{"formula": "gas-phase proton-transfer reaction PtCl2(CO)2 + H2O2 → Pt(OOH)Cl(CO)2 + HCl", "xc": "CCSD(T)//ωB97X-D3(BJ)", "remark": "the same calculation in ωB97M-V missed its lab check on activation energies; its basis overbinds saddles with such heavy atoms, so the barrier is probably too low", "activation enthalpy ΔH‡ at 298 K for the singlet pathway from isolated reactants [kJ mol⁻¹]": 65.2}
{"formula": "protolysis MoOF4 + CH3CH(CH3)OH → MoO(CH3CH(CH3)O)F3 + HF (gas phase)", "xc": "CCSD(T)//ωB97X-D3(BJ)", "remark": "the same calculation in ωB97M-V missed its lab check on activation energies; its basis overbinds saddles with such heavy atoms, so the barrier is probably too low", "activation enthalpy ΔH‡ at 298 K for the singlet pathway from isolated reactants [kJ mol⁻¹]": -10.6}
{"formula": "the gas-phase protolysis SiH3N(CH3)2 + (CH3)2NNH2 → SiH2(N(CH3)2)(NHN(CH3)2) + H2", "xc": "PW6B95-D3(BJ)//ωB97X-D3(BJ)", "remark": "the same calculation in ωB97M-V missed its lab check on activation energies", "activation enthalpy ΔH‡ at 298 K for the singlet pathway from isolated reactants [kJ mol⁻¹]": 137.9}
{"formula": "the gas-phase oxidative addition IrCp + NH3 → IrH(NH2)Cp", "xc": "CCSD(T)//ωB97X-D3(BJ)", "remark": "the same calculation in ωB97M-V missed its lab check on activation energies; strong spin-orbit coupling is left out; its basis overbinds saddles with such heavy atoms, so the barrier is probably too low", "activation enthalpy ΔH‡ at 298 K for the singlet pathway from isolated reactants [kJ mol⁻¹]": -100.1}
{"formula": "gas-phase ligand exchange TiH(CH3)Cp2 + SiH4 → TiH2Cp2 + SiH3CH3", "xc": "PBE0-D3(BJ)//ωB97X-D3(BJ)", "remark": "not checked against measurements", "activation enthalpy ΔH‡ at 298 K for the singlet pathway from isolated reactants [kJ mol⁻¹]": 40.8}
{"formula": "gas-phase abstraction reaction of Ti(CH3)Cl3 with CH3 to give Ti(CH2)Cl3 and CH4", "xc": "CCSD(T)//ωB97X-D3(BJ)", "remark": "the same calculation in ωB97M-V missed its lab check on activation energies; its basis overbinds saddles with such heavy atoms, so the barrier is probably too low", "enthalpy of activation at 298 K (doublet pathway, from separated reactants) [kJ mol⁻¹]": 35.7}
{"formula": "the gas-phase abstraction RuH2(PF3)4 + CH3 → RuH(PF3)4 + CH4", "xc": "r²SCAN-D4//ωB97X-D3(BJ)", "remark": "the same calculation in ωB97M-V missed its lab check on activation energies", "enthalpy of activation at 298 K (doublet pathway, from separated reactants) [kJ mol⁻¹]": -5.5}
{"formula": "ligand redistribution RuOF4(g) + TiCl4(g) → RuOClF3(g) + TiCl3F(g)", "xc": "r²SCAN-D4//ωB97X-D3(BJ)", "remark": "not checked against measurements", "activation enthalpy ΔH‡ at 298 K for the singlet pathway from isolated reactants [kJ mol⁻¹]": 1.1}
{"formula": "gas-phase oxidative addition IrCp(CO) + HBr → IrHCpBr(CO)", "xc": "ωB97M-V//ωB97X-D3(BJ)", "remark": "this method missed its lab check on activation energies; strong spin-orbit coupling is left out", "enthalpic barrier at 298 K from infinitely separated reactants along the triplet reaction path [kJ mol⁻¹]": -23.1}
{"formula": "the gas-phase abstraction Pt(acac)2 + Cl → Pt(CH3C(O)CHC(CH2)O)(acac) + HCl", "case": "acac: acetylacetonate", "xc": "r²SCAN-D4//ωB97X-D3(BJ)", "remark": "the same calculation in ωB97M-V missed its lab check on activation energies", "enthalpy of activation at 298 K (doublet pathway, from separated reactants) [kJ mol⁻¹]": -55.6}
{"formula": "gas-phase protolysis MoHCp(CO)3 + HCOOH → Mo(HCOO)Cp(CO)3 + H2", "xc": "r²SCAN-D4//ωB97X-D3(BJ)", "remark": "the same calculation in ωB97M-V missed its lab check on activation energies", "activation enthalpy ΔH‡ at 298 K for the singlet pathway from isolated reactants [kJ mol⁻¹]": 160.1}
{"formula": "the gas-phase reaction As(iPr)3 → AsH(iPr)2 + propene", "xc": "CCSD(T)//PBE0-D3(BJ)", "remark": "not checked against measurements", "Δ‡H at 298 K (one step) [kJ mol⁻¹]": 257.7}
{"formula": "gas-phase ligand exchange Sn(N(CH3)2)4 + Al(CH3)3 → Sn(N(CH3)2)3(CH3) + Al(N(CH3)2)(CH3)2", "xc": "ωB97M-V//ωB97X-D3(BJ)", "remark": "not checked against measurements", "activation enthalpy ΔH‡ at 298 K for the singlet pathway from isolated reactants [kJ mol⁻¹]": -62.1}
{"formula": "silyl-transfer reaction MoO2F2 + Si2Cl6 → MoO2(SiCl3)F + SiCl3F in the gas phase", "xc": "PBE0-D3(BJ)//ωB97X-D3(BJ)", "remark": "not checked against measurements", "activation enthalpy ΔH‡ at 298 K for the singlet pathway from isolated reactants [kJ mol⁻¹]": 187.6}
{"formula": "gas-phase proton-transfer reaction Ti(CH3O)Br3 + CH3OH → Ti(CH3O)2Br2 + HBr", "xc": "PBE0-D3(BJ)//ωB97X-D3(BJ)", "remark": "the same calculation in ωB97M-V missed its lab check on activation energies", "activation enthalpy ΔH‡ at 298 K for the singlet pathway from isolated reactants [kJ mol⁻¹]": 11.1}
{"formula": "gas-phase proton-transfer reaction Ta(NH2)2F3 + NH3 → Ta(NH2)3F2 + HF", "xc": "CCSD(T)//ωB97X-D3(BJ)", "remark": "the same calculation in ωB97M-V missed its lab check on activation energies; the saddle lies below the separated products; its basis overbinds saddles with such heavy atoms, so the barrier is probably too low", "activation enthalpy ΔH‡ at 298 K for the singlet pathway from isolated reactants [kJ mol⁻¹]": 57.0}
{"formula": "gas-phase abstraction Ru(cymene)(chd) + CH3 → Ru(cyclo[CH2CHCHCHCHCH])(cymene) + CH4", "case": "chd: 1,3-cyclohexadiene, cymene: p-cymene", "xc": "r²SCAN-D4//ωB97X-D3(BJ)", "remark": "the same calculation in ωB97M-V missed its lab check on activation energies", "enthalpy of activation at 298 K (doublet pathway, from separated reactants) [kJ mol⁻¹]": 16.3}
{"formula": "the gas-phase protolysis SnClF3 + HF → SnF4 + HCl", "xc": "r²SCAN-D4//ωB97X-D3(BJ)", "remark": "the same calculation in ωB97M-V missed its lab check on activation energies; the saddle lies below the separated products", "activation enthalpy ΔH‡ at 298 K for the singlet pathway from isolated reactants [kJ mol⁻¹]": 25.2}
{"formula": "ligand redistribution Al(CH3)2Cl(g) + SiH2I2(g) → Al(CH3)ClI(g) + SiH2ICH3(g)", "xc": "CCSD(T)//ωB97X-D3(BJ)", "remark": "not checked against measurements; its basis overbinds saddles with such heavy atoms, so the barrier is probably too low", "activation enthalpy ΔH‡ at 298 K for the singlet pathway from isolated reactants [kJ mol⁻¹]": 86.4}
{"formula": "the gas-phase oxidative addition IrCl(CO)3 + CH4 → IrH(CH3)Cl(CO)3", "xc": "PBE0-D3(BJ)//ωB97X-D3(BJ)", "remark": "the same calculation in ωB97M-V missed its lab check on activation energies", "activation enthalpy ΔH‡ at 298 K for the singlet pathway from isolated reactants [kJ mol⁻¹]": 138.1}
{"formula": "the gas-phase abstraction V(N(CH3)2)4 + H → V(CH3NCH2)(N(CH3)2)3 + H2", "xc": "r²SCAN-D4//ωB97X-D3(BJ)", "remark": "the same calculation in ωB97M-V missed its lab check on activation energies", "enthalpic barrier at 298 K from infinitely separated reactants along the triplet reaction path [kJ mol⁻¹]": -24.2}
{"formula": "gas-phase proton-transfer reaction Si(OCH3)4 + CH3SH → Si(OCH3)3(SCH3) + CH3OH", "xc": "PW6B95-D3(BJ)//ωB97X-D3(BJ)", "remark": "the same calculation in ωB97M-V missed its lab check on activation energies", "activation enthalpy ΔH‡ at 298 K for the singlet pathway from isolated reactants [kJ mol⁻¹]": 122.6}
{"formula": "gas-phase proton-transfer reaction SiHCl2OCH3 + CH3OH → SiCl2(OCH3)2 + H2", "xc": "CCSD(T)//ωB97X-D3(BJ)", "remark": "the same calculation in ωB97M-V missed its lab check on activation energies", "activation enthalpy ΔH‡ at 298 K for the singlet pathway from isolated reactants [kJ mol⁻¹]": 120.4}
{"formula": "protolytic cleavage of a ligand from WCl5 by CH3C(O)OH yielding W(CH3C(O)O)Cl4 and HCl in the gas phase", "xc": "ωB97M-V//ωB97X-D3(BJ)", "remark": "this method missed its lab check on activation energies; part of the path wasn't followed, so the barrier may be higher; strong spin-orbit coupling is left out", "enthalpy of activation at 298 K (doublet pathway, from separated reactants) [kJ mol⁻¹]": -12.4}